Calculated properties

crystal, space group, case, method, remark, result
a 4-atom W cluster on bare monoclinic ZrO2(-111), -, "lowest form found, unreacted with the surface", rev-vdW-DF2, the same calculation in r2SCAN+rVV10 missed its lab check, "E_f/atom, referenced to the bulk metal 3.02 eV; mean adsorption energy per atom relative to free atoms (positive = exothermic) 5.71 eV"
Si-I, -, "defect pair of Pt on a lattice site and Sn on a lattice site (PtSi–SnSi), charge -1, spin 1/2, about C1 symmetry, nucleus: Si with 1 Pt at 2.31 Å and 3 Si at 2.33 to 2.37 Å, 2.31 Å from the atom with the most spin", PBEsol on HSE06 geometries, "not a gapped ground state in this method; sensitive to the k-mesh; rough, as it's sensitive to the k-mesh; the isotropic part lacks core polarization", ²⁹Si isotropic hf coupling (A_xx + A_yy + A_zz)/3 -36.7 MHz; anisotropic part b of the silicon-29 hyperfine interaction (where A∥ = a + 2b) -8.19 MHz
ferroelectric LiNbO3, R3c, Re on Nb's site, DD-RSH-CAM, -, "nearest-neighbour Re–O distance, charge state +2 1.74 Å; off-centre displacement of the Re atom at charge +2 0.10 Å; nearest-neighbour Re–O distance, charge state +1 1.73 Å; off-centre displacement of the Re atom at charge +1 0.09 Å; nearest-neighbour Re–O distance, charge state 0 1.84 Å; off-centre displacement of the Re atom at charge 0 0.10 Å"
decomposition of the NiN adsorbate to Ni and N adatoms on aluminum-terminated NiAl(100), -, -, optB88-vdW//rev-vdW-DF2, the same calculation in rev-vdW-DF2 missed its lab check, activation barrier relative to the adsorbed reactant 0.20 eV
CoSi₂, Fm-3m, "Cr diffusion by exchange with a vacancy, substitutional on the Co site, paired with V_Co", optB86b-vdW on r²SCAN geometries, the same calculation in r2SCAN missed its lab check; an upper bound, diffusion activation energy at constant vacancy concentration 1.26 eV
bare Rh(111), -, "band of the antisymmetric Rh-O stretch of O bonded to C and three Rh (mixed with the skeletal bend at Rh bonded to O and 9 Rh; the lower in wavenumber of 2 such; one mode per cell) at the reacting site before the step OMe* + H* → MeOH (earlier: MeOH dissociates at a bond to H), 1.0 nm² cell", r²SCAN+rVV10, such values missed their lab check in r2SCAN+rVV10, wave number (harmonic) 321 cm⁻¹; harmonic wavenumber with deuterium substituted for hydrogen 309 cm⁻¹
wurtzite GaN, P63mc, "Li on Ga's site next to Si on Ga's site, charge 0, spin 1/2, about Cs symmetry, nucleus: Si with 4 N at 1.73 to 1.79 Å, part of the defect, 5.13 Å from the atom with the most spin", PBEsol on HSE06 geometries, the isotropic part lacks core polarization, ²⁹Si isotropic hf coupling (A_xx + A_yy + A_zz)/3 0.06 MHz; anisotropic part b of the silicon-29 hyperfine interaction (where A∥ = a + 2b) -0.15 MHz
"aniline adsorbed on bare diamond(100), with symmetric dimers (2×1)", -, "coverage 0.99 × 10¹⁴ cm⁻², molecular state", ωB97M-V//r²SCAN+rVV10, the same calculation in r2SCAN+rVV10 missed its lab check, "adsorption energy, negative when adsorption is favourable -6.35 eV"